Relaxed structures from a DFT study of interstitial Be at the As core of the 90° Shockley partial in BAs (F-43m)

They can include metastable forms and reference structures, such as a clean host or a free molecule. Learned potentials proposed many of the starting structures, and made any amorphous part.

The defect in the dipole's cell (As288B288Be, charge +2), relaxed in r2SCAN:
577
Lattice="16.5858 -16.6472 0.0114 18.557 16.6472 -0.0169 0 0 13.5337" pbc="T T T"
As 17.331 -14.204 0.03
B 19.246 -13.498 0.028
As 13.285 -11.444 0.021
As 19.15 -11.425 0.019
B 15.237 -10.74 0.022
B 21.068 -10.71 0.011
As 9.281 -8.686 0.018
As 15.2 -8.656 0.015
As 21.032 -8.658 0.007
B 11.254 -7.968 0.004
B 17.157 -7.968 0.013
As 17.174 -5.889 0.012
B 24.906 -5.303 0.013
B 7.262 -5.174 0.011
B 13.26 -5.178 0.009
B 19.135 -5.204 0.007
As 24.929 -3.276 0.017
As 7.195 -3.08 0.005
As 13.339 -3.087 0.009
As 19.213 -3.129 0.008
B 26.842 -2.597 0.042
B 3.225 -2.43 0.028
B 15.349 -2.416 0.009
B 21.178 -2.446 -0.001
As 32.339 -0.37 0.007
As 15.565 -0.338 0.021
B 30.372 0.299 0.007
B 0.999 0.355 0.041
B 17.545 0.352 0.004
As 17.788 2.426 0.008
As 29.992 2.372 0.023
As 6.492 2.486 0.008
As 12.066 2.552 0.021
B 25.814 2.998 0.005
B 19.775 3.118 0.005
B 31.937 3.124 0.018
B 14 3.177 0.007
As 25.844 5.122 0.004
As 14.079 5.23 0.005
As 19.889 5.195 0.006
B 27.839 5.834 0.006
B 16.022 5.903 0.003
B 21.872 5.874 0.007
As 16.057 7.965 0.003
As 21.908 7.961 0.006
B 12.191 8.636 0.006
B 17.998 8.66 0.003
B 23.878 8.651 0.009
As 12.186 10.679 0.007
As 17.982 10.734 0.003
As 23.864 10.75 0.005
B 14.111 11.377 -0.006
B 19.922 11.432 0.004
As 19.845 13.51 0.006
B 15.956 14.184 -0.002
As 2.997 -0.338 0.069
B 6.746 0.391 0.081
B 11.604 0.567 0.293
B 9.95 0.561 0.993
As 9.325 2.539 1.528
As 10.305 -3.008 1.592
B 7.365 5.962 1.643
As 14.414 -14.213 1.719
B 16.342 -13.5 1.72
As 16.237 -11.426 1.712
As 22.039 -11.399 1.694
B 12.258 -10.787 1.712
B 18.174 -10.732 1.709
As 12.235 -8.673 1.702
As 18.134 -8.659 1.704
As 23.929 -8.654 1.676
B 8.292 -7.969 1.71
B 14.209 -7.971 1.708
B 20.075 -7.966 1.7
B 25.875 -8.012 1.693
As 25.863 -5.986 1.697
As 14.226 -5.875 1.707
As 20.086 -5.9 1.699
As 8.293 -5.842 1.698
B 27.795 -5.339 1.729
B 16.207 -5.196 1.705
B 22.034 -5.225 1.692
B 10.28 -5.129 1.652
As 27.839 -3.299 1.714
As 22.092 -3.158 1.692
As 4.25 -3.104 1.721
As 16.287 -3.113 1.708
B 29.767 -2.577 1.711
B 24.042 -2.502 1.696
B 6.208 -2.368 1.731
B 12.383 -2.356 1.683
B 18.273 -2.427 1.701
As 29.59 -0.521 1.719
As 24.15 -0.413 1.684
As 18.451 -0.35 1.701
B 20.435 0.344 1.679
B 33.25 0.347 1.704
B 14.688 0.364 1.726
As 26.74 2.304 1.736
As 14.898 2.443 1.701
As 20.728 2.412 1.693
As 3.643 2.454 1.713
B 28.885 2.965 1.71
B 16.858 3.126 1.7
B 22.767 3.077 1.692
B 5.523 3.192 1.69
B 11.179 3.3 1.682
As 28.83 5.109 1.701
As 16.966 5.2 1.696
As 22.854 5.166 1.697
As 11.204 5.307 1.689
B 24.859 5.825 1.709
B 13.143 5.934 1.693
B 18.928 5.891 1.696
As 24.879 7.949 1.7
As 13.161 7.974 1.697
As 18.969 7.969 1.696
B 15.095 8.655 1.694
B 20.928 8.661 1.696
As 15.08 10.711 1.695
As 20.915 10.747 1.697
B 17.003 11.42 1.695
B 22.87 11.454 1.698
As 16.931 13.491 1.694
B 18.844 14.2 1.696
As 18.632 16.294 1.703
As 12.726 -0.282 1.767
B 26.125 0.299 1.834
B 3.971 0.374 1.773
Be 27.566 -0.976 1.879
As 6.036 -0.269 1.869
As 9.847 -0.237 3.026
B 8.354 3.273 3.25
B 9.403 -2.302 3.292
As 8.33 5.297 3.314
As 17.337 -14.202 3.412
B 19.25 -13.491 3.412
As 13.289 -11.444 3.402
As 19.152 -11.423 3.401
B 15.241 -10.74 3.402
B 21.075 -10.72 3.392
As 9.28 -8.687 3.399
As 15.203 -8.657 3.398
As 21.037 -8.661 3.389
B 11.249 -7.958 3.388
B 17.159 -7.969 3.395
B 22.972 -7.979 3.373
As 17.175 -5.891 3.394
As 22.971 -5.936 3.38
As 11.257 -5.837 3.37
B 24.918 -5.305 3.382
B 13.249 -5.162 3.399
B 19.135 -5.205 3.391
B 7.312 -5.115 3.399
As 24.932 -3.278 3.372
As 30.672 -3.221 3.418
As 13.306 -3.064 3.407
As 19.211 -3.132 3.389
As 7.301 -2.976 3.394
B 3.21 -2.434 3.405
B 15.333 -2.409 3.405
B 21.173 -2.448 3.384
As 21.313 -0.372 3.375
As 32.37 -0.368 3.409
As 2.981 -0.34 3.421
As 15.541 -0.332 3.444
B 23.263 0.304 3.364
B 30.408 0.307 3.389
B 1.008 0.358 3.404
B 11.787 0.393 3.443
B 17.542 0.353 3.414
As 17.79 2.427 3.394
As 23.704 2.36 3.41
As 30 2.374 3.39
As 12.028 2.482 3.371
As 6.47 2.554 3.397
B 13.975 3.141 3.389
B 19.78 3.119 3.387
B 31.945 3.125 3.388
As 25.844 5.118 3.423
As 14.066 5.21 3.385
As 19.893 5.198 3.387
B 27.841 5.831 3.396
B 16.014 5.89 3.387
B 21.878 5.879 3.386
B 10.253 5.965 3.374
As 10.252 7.99 3.383
As 16.052 7.956 3.386
As 21.916 7.972 3.386
B 12.195 8.64 3.389
B 17.995 8.654 3.387
B 23.893 8.669 3.388
As 12.194 10.678 3.406
As 17.979 10.728 3.387
As 23.891 10.782 3.385
B 14.118 11.376 3.398
B 19.917 11.427 3.387
As 19.838 13.505 3.387
B 15.967 14.184 3.393
B 26.843 -2.548 3.454
B 25.816 2.991 3.452
B 6.924 0.559 3.692
As 26.482 -0.541 3.825
B 8.569 0.552 4.401
As 9.193 2.52 4.929
As 10.293 -3.007 5.041
As 24.151 -0.557 4.959
B 7.373 5.956 5.029
As 14.411 -14.215 5.104
B 16.34 -13.502 5.104
As 16.236 -11.428 5.097
As 22.038 -11.387 5.092
B 12.285 -10.749 5.092
B 18.173 -10.734 5.093
As 12.252 -8.653 5.081
As 18.132 -8.661 5.088
As 23.936 -8.649 5.062
B 8.29 -7.972 5.091
B 14.219 -7.961 5.088
B 20.073 -7.971 5.081
B 25.875 -7.983 5.08
As 14.235 -5.871 5.084
As 20.083 -5.91 5.081
As 25.874 -5.949 5.086
As 8.292 -5.848 5.087
B 27.809 -5.291 5.099
B 16.214 -5.194 5.085
B 22.029 -5.241 5.073
B 10.274 -5.129 5.067
As 27.814 -3.254 5.118
As 22.077 -3.192 5.07
As 4.23 -3.121 5.09
As 16.299 -3.115 5.087
B 24.027 -2.572 5.066
B 29.685 -2.503 5.083
B 6.168 -2.371 5.085
B 12.335 -2.351 5.12
B 18.284 -2.426 5.084
As 29.535 -0.405 5.066
As 18.476 -0.35 5.094
B 20.451 0.349 5.077
B 3.853 0.372 5.129
B 14.569 0.371 5.147
B 33.288 0.35 5.09
As 14.883 2.442 5.091
As 20.723 2.42 5.082
As 26.998 2.354 5.147
As 3.639 2.462 5.094
B 16.854 3.122 5.083
B 22.743 3.098 5.081
B 28.973 3.085 5.096
B 5.528 3.213 5.093
B 11.13 3.175 5.058
As 11.178 5.236 5.061
As 16.964 5.199 5.081
As 22.847 5.182 5.082
As 28.884 5.173 5.084
B 13.122 5.9 5.075
B 18.928 5.887 5.079
B 24.846 5.853 5.092
As 13.15 7.953 5.079
As 18.968 7.965 5.079
As 24.874 7.962 5.082
B 15.091 8.634 5.079
B 20.927 8.655 5.079
As 15.083 10.689 5.081
As 20.911 10.74 5.078
B 17.004 11.414 5.08
B 22.864 11.441 5.077
As 16.942 13.488 5.082
B 18.856 14.2 5.085
As 18.67 16.297 5.091
As 5.803 -0.287 5.176
As 12.494 -0.259 5.242
B 27.581 0.32 5.297
As 8.675 -0.267 6.406
B 9.143 -2.332 6.668
As 21.401 -0.377 6.734
B 23.444 0.316 6.719
B 30.43 0.3 6.747
As 23.745 2.379 6.744
B 8.35 3.254 6.66
As 8.322 5.284 6.716
B 10.251 5.947 6.748
As 17.338 -14.202 6.801
B 19.251 -13.494 6.797
As 13.289 -11.44 6.788
As 19.155 -11.42 6.786
B 15.241 -10.737 6.789
B 21.073 -10.702 6.779
As 9.283 -8.68 6.784
As 15.203 -8.653 6.782
As 21.041 -8.647 6.774
B 11.255 -7.965 6.77
B 17.16 -7.966 6.78
B 22.978 -7.962 6.757
As 11.271 -5.855 6.752
As 17.177 -5.887 6.779
As 22.987 -5.913 6.766
B 24.933 -5.256 6.777
B 7.262 -5.173 6.778
B 13.261 -5.176 6.776
B 19.14 -5.203 6.774
As 24.969 -3.205 6.785
As 30.654 -3.221 6.764
As 7.195 -3.079 6.772
As 13.34 -3.087 6.777
As 19.22 -3.128 6.774
B 26.912 -2.575 6.833
B 3.228 -2.43 6.799
B 15.351 -2.415 6.777
B 21.194 -2.448 6.765
As 32.379 -0.373 6.769
As 3.006 -0.337 6.845
As 15.568 -0.338 6.792
B 1.017 0.357 6.821
B 6.746 0.392 6.849
B 17.551 0.352 6.776
As 17.79 2.426 6.776
As 30.007 2.374 6.791
As 6.492 2.487 6.776
As 12.065 2.552 6.788
B 25.824 3.021 6.783
B 19.779 3.118 6.774
B 31.948 3.127 6.786
B 13.999 3.178 6.774
As 25.848 5.136 6.772
As 14.079 5.231 6.772
As 19.89 5.195 6.773
B 27.842 5.843 6.771
B 16.022 5.903 6.772
B 21.873 5.875 6.775
As 10.251 7.981 6.753
As 16.057 7.964 6.773
As 21.909 7.962 6.774
B 12.192 8.64 6.768
B 17.999 8.659 6.771
B 23.878 8.652 6.775
As 12.186 10.681 6.779
As 17.983 10.731 6.773
As 23.864 10.751 6.771
B 14.111 11.374 6.76
B 19.923 11.431 6.773
As 19.849 13.509 6.777
B 15.957 14.18 6.766
As 27.223 -0.578 7.118
B 11.604 0.567 7.061
B 9.949 0.562 7.76
As 29.498 -0.552 8.341
As 9.325 2.539 8.295
As 23.931 -8.648 8.442
B 10.281 -5.127 8.419
As 10.306 -3.007 8.358
As 24.228 -0.402 8.447
B 20.477 0.344 8.448
B 11.179 3.301 8.449
B 7.366 5.966 8.409
As 14.415 -14.213 8.488
B 16.342 -13.5 8.488
As 16.238 -11.426 8.48
As 22.04 -11.396 8.461
B 12.258 -10.783 8.477
B 18.175 -10.73 8.476
As 12.237 -8.67 8.468
As 18.136 -8.656 8.471
B 8.292 -7.966 8.476
B 14.21 -7.969 8.474
B 20.078 -7.961 8.467
B 25.874 -8.002 8.456
As 25.872 -5.971 8.463
As 14.228 -5.873 8.474
As 20.094 -5.895 8.465
As 8.293 -5.841 8.465
B 27.806 -5.324 8.497
B 16.21 -5.194 8.472
B 22.043 -5.216 8.459
As 27.808 -3.301 8.524
As 4.252 -3.105 8.49
As 16.292 -3.112 8.475
As 22.112 -3.148 8.461
B 29.707 -2.58 8.46
B 24.064 -2.486 8.47
B 6.208 -2.368 8.499
B 12.383 -2.355 8.45
B 18.282 -2.426 8.467
As 18.475 -0.352 8.463
As 12.726 -0.281 8.534
B 33.247 0.347 8.472
B 3.976 0.375 8.546
B 14.687 0.365 8.493
As 26.738 2.323 8.514
As 14.898 2.444 8.467
As 20.741 2.413 8.458
As 3.645 2.455 8.482
B 28.878 2.98 8.472
B 16.859 3.126 8.467
B 22.777 3.078 8.462
B 5.524 3.194 8.458
As 28.831 5.119 8.463
As 16.967 5.2 8.464
As 22.858 5.169 8.463
As 11.204 5.308 8.455
B 24.859 5.836 8.476
B 13.142 5.935 8.46
B 18.928 5.891 8.464
As 13.159 7.976 8.464
As 18.969 7.969 8.464
As 24.879 7.955 8.466
B 15.092 8.656 8.462
B 20.929 8.661 8.464
As 15.075 10.714 8.464
As 20.916 10.746 8.465
B 17 11.418 8.463
B 22.871 11.453 8.466
As 16.926 13.488 8.462
B 18.84 14.199 8.466
As 18.631 16.293 8.477
As 6.038 -0.269 8.639
B 26.193 0.298 8.615
As 9.847 -0.236 9.793
B 8.354 3.273 10.017
B 22.969 -7.979 10.14
As 22.971 -5.937 10.148
As 11.257 -5.835 10.137
B 24.912 -5.306 10.149
B 9.403 -2.302 10.059
As 32.291 -0.38 10.129
B 23.324 0.299 10.135
B 30.258 0.305 10.125
As 12.028 2.483 10.138
As 8.33 5.297 10.08
B 10.252 5.965 10.139
As 10.25 7.991 10.147
As 17.334 -14.202 10.181
B 19.248 -13.492 10.179
As 13.282 -11.448 10.168
As 19.151 -11.423 10.168
B 15.236 -10.743 10.168
B 21.073 -10.721 10.159
As 9.281 -8.684 10.165
As 15.201 -8.659 10.164
As 21.036 -8.662 10.156
B 11.25 -7.955 10.155
B 17.159 -7.969 10.162
As 17.178 -5.89 10.16
B 13.25 -5.162 10.165
B 19.138 -5.202 10.156
B 7.313 -5.115 10.167
As 24.934 -3.281 10.155
As 30.64 -3.203 10.178
As 13.308 -3.063 10.173
As 19.221 -3.128 10.156
As 7.302 -2.977 10.162
B 26.842 -2.588 10.213
B 3.208 -2.434 10.173
B 15.335 -2.408 10.17
B 21.185 -2.443 10.152
As 21.358 -0.368 10.151
As 2.978 -0.341 10.191
As 15.546 -0.332 10.205
B 1.001 0.357 10.174
B 11.786 0.394 10.209
B 17.55 0.353 10.175
As 17.793 2.427 10.158
As 23.716 2.362 10.18
As 29.972 2.38 10.151
As 6.471 2.554 10.164
B 25.812 3.017 10.218
B 13.975 3.142 10.156
B 19.784 3.117 10.151
B 31.931 3.117 10.151
As 25.842 5.131 10.188
As 14.065 5.212 10.152
As 19.894 5.197 10.152
B 27.84 5.837 10.161
B 16.014 5.89 10.153
B 21.879 5.879 10.153
As 16.05 7.957 10.152
As 21.917 7.971 10.153
B 12.194 8.639 10.159
B 17.993 8.655 10.154
B 23.893 8.67 10.156
As 12.186 10.674 10.172
As 17.977 10.729 10.154
As 23.892 10.782 10.153
B 14.103 11.386 10.161
B 19.916 11.427 10.155
As 19.836 13.504 10.154
B 15.944 14.182 10.151
As 26.578 -0.574 10.416
B 6.926 0.559 10.46
B 8.57 0.552 11.169
As 9.193 2.521 11.695
As 12.251 -8.654 11.848
As 23.932 -8.655 11.828
B 20.07 -7.974 11.848
B 25.872 -7.992 11.845
As 20.081 -5.91 11.848
B 22.024 -5.241 11.841
B 10.275 -5.13 11.834
As 22.078 -3.187 11.844
As 10.293 -3.007 11.807
B 24.023 -2.575 11.843
B 18.284 -2.426 11.848
As 24.219 -0.552 11.774
B 20.448 0.348 11.838
B 33.22 0.347 11.84
As 20.722 2.418 11.847
B 16.855 3.121 11.847
B 22.74 3.097 11.846
B 11.13 3.175 11.825
As 11.177 5.236 11.827
As 16.965 5.198 11.846
As 22.846 5.18 11.848
B 13.122 5.9 11.844
B 18.928 5.887 11.845
B 7.371 5.952 11.796
As 13.149 7.953 11.846
As 18.968 7.965 11.845
B 15.088 8.638 11.843
B 20.927 8.655 11.846
As 15.077 10.696 11.843
As 20.911 10.739 11.844
B 16.998 11.418 11.845
B 22.864 11.441 11.844
As 16.931 13.493 11.843
B 18.847 14.201 11.845
As 18.633 16.294 11.843
As 14.393 -14.216 11.867
B 16.33 -13.508 11.869
As 16.23 -11.432 11.863
As 22.036 -11.39 11.858
B 12.281 -10.751 11.859
B 18.169 -10.737 11.86
As 18.129 -8.663 11.855
B 8.29 -7.973 11.859
B 14.218 -7.961 11.854
As 25.865 -5.961 11.851
As 14.235 -5.872 11.851
As 8.293 -5.849 11.854
B 27.799 -5.3 11.872
B 16.213 -5.195 11.851
As 27.79 -3.265 11.885
As 4.23 -3.122 11.856
As 16.299 -3.115 11.852
B 29.657 -2.502 11.863
B 6.168 -2.371 11.852
B 12.336 -2.351 11.886
As 29.463 -0.415 11.861
As 5.803 -0.288 11.942
As 18.478 -0.349 11.853
B 27.547 0.323 11.932
B 3.853 0.371 11.895
B 14.57 0.371 11.91
As 14.883 2.442 11.856
As 26.987 2.356 11.882
As 3.638 2.46 11.861
B 28.958 3.088 11.861
B 5.527 3.212 11.859
As 28.88 5.174 11.851
B 24.845 5.853 11.859
As 24.874 7.961 11.851
As 12.494 -0.259 12.007
As 8.675 -0.267 13.173
B 9.143 -2.333 13.434
B 8.35 3.253 13.427
B 22.966 -7.979 13.524
As 11.27 -5.857 13.519
As 22.966 -5.938 13.532
As 30.659 -3.219 13.527
As 26.534 -0.557 13.473
As 21.364 -0.37 13.513
B 23.357 0.302 13.48
As 23.721 2.362 13.512
As 8.321 5.282 13.483
B 10.251 5.943 13.515
As 10.25 7.976 13.52
